Simulation summary

Cr11Si24Te (F222) | r2SCANh | net magnetic moment μ 0.00 Bohr magnetons per atom
Cu4S3I (Pmn21) | r2SCAN+rVV10 | net magnetic moment μ 0.00 Bohr magnetons per atom
ScSbSe3 (R3m) | vdW-DF3-opt2 | crystallographic density D_x 5.31 g cm⁻³ | energy above the convex hull of competing phases 29 meV per atom
B2 YCd (111) surface | r2SCAN | surface energy γ 1.20 J/m2
Nb5Se2 (I4/mmm) | rev-vdW-DF2 | elongation of the equilibrium crystal shape 1 | equilibrium crystal shape (ECS) flatness 5.87 | proportion of the equilibrium particle surface occupied by the dominant facet type 75 % | mean specific surface energy of the Wulff polyhedron 0.59 J/m2 | formation energy of a 5 nm nanoparticle -0.303 eV per atom | sphericity Ψ of the equilibrium particle shape 0.58
La3PbSn6 (Cmmm), Cl_i | r2SCAN (remark: with one Sn atom pushed out of its site) | effective volume of one added chlorine atom 30.5 Å^3
LaAg2Ga3 (11-21) surface (P6/mmm) | r2SCAN | WF 3.97 eV
arsenopyrite-type RuSbTe (P21/c) | r2SCAN+rVV10 | crystallographic density D_x 8.80 g cm⁻³ | energy above the convex hull of competing phases 16 meV per atom | cohesive energy per atom 4.37 eV per atom; vs measured: density = 8.87 g/cm³ (arsenopyrite type, 298 K, X-ray density)
Pd3AuGa4 (R3) | r2SCAN | volume 15.2 A^3/atom
AgHg2AlSe4 (I-4) | r2SCAN+rVV10 | compression modulus 57 GPa
Tl2SnAs2Se6 (P-3) | vdW-DF3-opt2 | E_f -0.26 eV per atom
Sc5W2C7 (Cmmm) | r2SCAN+rVV10 | crystallographic density D_x 6.43 g cm⁻³ | energy above the convex hull of competing phases -40 meV per atom | cohesive energy per atom 7.15 eV per atom | DOS at E_F 0.20 per eV per atom